1. low quartz (silica), nearest-neighbor C_O–H_i pair, charge -1, C1 symmetry, local vibrational mode: the 2nd highest of 2, a bend or wag of H across its bond to C, in a phonon gap: RPBE at r²SCAN's lattice (remark: its lab check passed, but had no case like this) harmonic wavenumber 912 cm-1
2. amorphous indium gallium zinc oxide with an atomic ratio of In:Ga:Zn = 1:2:1, O atom (neighbours Ga at 1.92 Å (which has 5 O), Zn at 1.94 Å (5 O), In at 2.28 Å (5 O), In at 2.29 Å (5 O); 2.97 Å from the defect) at an O vacancy (charge +1; the missing O was bonded to 3 In; nearest metals In at 2.0 Å, In at 2.2 Å, In at 2.8 Å, Ga at 3.3 Å and Ga at 3.9 Å): r2SCAN (remark: a learned potential made the glass; this form is never the stable one in HSE06) net s spin on the atom (in its PAW sphere) 0.010 electrons, net p spin on the atom (in its PAW sphere) 0.075 electrons
3. SiMe(OMe)3 adsorbed on hydroxylated α-Al2O3(0001), with 15.3 bridging OH per nm², molecularly adsorbed at 0.73 per nm²: ωB97M-V//r²SCAN+rVV10 (remark: not checked against measurements) adsorption energy (negative if bound) -0.90 eV
4. single Al atom on defective monolayer h-BN (free-standing, 4-atom vacancy: one B and its three first neighbours): RPBE on r²SCAN+rVV10 geometries (remark: the same calculation in r2SCAN+rVV10 missed its lab check) binding energy (at its deepest site, against the free atom, positive if bound) 0.92 eV, energy relative to the free atom (at the transition state for passing through) 1.13 eV, energy relative to an adatom on the pristine sheet (at its deepest site) -0.96 eV, energy relative to an adatom on the pristine sheet (at the transition state for passing through) 1.09 eV